Formula & Symmetry & System & Functional & Remark & Result \\
\hline
rhombohedral TiV$_{2}$C$_{2}$ & #166 & (11$\bar{2}$0)-oriented surface, 8.8 Å thick & r²SCAN & - & density of states N(E) averaged over approximately E$_{F}$ ± 0.2 eV 0.565 states/eV per atom \\
Ca2Rh2Zn & C2/c & - & MACE-MPA-0 (machine-learned potential) & - & lowest zone-centre optic mode frequency (negative when imaginary) 66.37 cm⁻¹ \\
Fe2Ge & I4/mmm & (100) surface, 7.6 Å film & HISS & - & magnetic moment per atom 1.99 Bohr magnetons per atom \\
rhombohedral Ba$_{8}$Pd$_{3}$Cu & #166 & - & PBEsol & - & density of states N(E) averaged over approximately E$_{F}$ ± 0.4 eV 0.754 states/eV per atom \\
Cu2SiTe3 & Cc & (010) surface, 12.5 Å film & PBEsol & - & surface energy σ 0.41 J m⁻² \\
tetragonal Hf$_{5}$MnSb$_{2}$ & #140 & - & PBEsol+DMFT & - & largest persistent d-electron local moment in the paramagnet 0.744 Bohr magnetons; maximum instantaneous local moment of a d shell 2.122 Bohr magnetons; quasiparticle mass renormalization 1.286 \\
monoclinic KAuBr$_{3}$ & #12 & (100)-oriented surface, 21.5 Å thick & optB88-vdW & doubtful: it includes the strain energy of another functional's geometry & surface energy σ 0.29 J m⁻² \\
tetragonal Mn$_{2}$FePdNi$_{2}$ & #99 & (110)-oriented surface, 3.9 Å thick & r²SCAN & - & magnetic moment per atom 2.25 Bohr magnetons per atom \\